| Compound | Case | Theory | Remark | Passivation reaction energy (negative if exothermic) exchanging atoms with double hcp La, hcp Hf and hcp Zr (Fermi level at mid-gap of orthorhombic Hf0.5Zr0.5O2) [eV] |
|---|---|---|---|---|
| O vacancy with 2 La in place of Hf and Zr beside it near the interface of orthorhombic Hf0.5Zr0.5O2(100) on amorphous SiO2 | 0.3 Å from interface 1, on the orthorhombic Hf₀.₅Zr₀.₅O₂ side | hybrid DFT (HSE06) | one site in one model; a hybrid's energy for a metal is a doubtful reference; not checked against measurements | 1.36 |